Computed values

cesium cerium actinium telluride (Cs3Ce2AcTe6) (space group C2/m, no. 12) by r2SCAN+rVV10 shifted to the HSE06 gap → calculated absorption onset relative to the band gap 1.30 eV, photon energy at which the direct absorption coefficient reaches 10 μm⁻¹ 3.98 eV, coefficient of direct absorption for 589 nm light 0.00 per μm, limiting efficiency of a 0.5-micrometre-thick solar cell based on the direct absorption spectrum 2.4 %
RhSiTe3 (space group R-3, no. 148) by r2SCAN+rVV10 shifted to the HSE06 gap → calculated absorption onset relative to the band gap 0.56 eV, photon energy at which the direct absorption coefficient reaches 10 μm⁻¹ 1.60 eV, coefficient of direct absorption for 589 nm light 24 per μm, limiting efficiency of a 0.5-micrometre-thick solar cell based on the direct absorption spectrum 16.2 %
CaCd5O6 (space group C2/m) by r2SCAN shifted to the HSE06 gap → calculated absorption onset relative to the band gap 1.17 eV, photon energy at which the direct absorption coefficient reaches 10 μm⁻¹ 3.18 eV, coefficient of direct absorption for 589 nm light 0.070 per μm, limiting efficiency of a 0.5-micrometre-thick solar cell based on the direct absorption spectrum 5.7 %
CeTeCl (space group P4/nmm) by r2SCAN+rVV10 shifted to the HSE06 gap → calculated absorption onset relative to the band gap 0.19 eV, photon energy at which the direct absorption coefficient reaches 10 μm⁻¹ 2.39 eV, coefficient of direct absorption for 589 nm light 7.3 per μm, limiting efficiency of a 0.5-micrometre-thick solar cell based on the direct absorption spectrum 27.5 %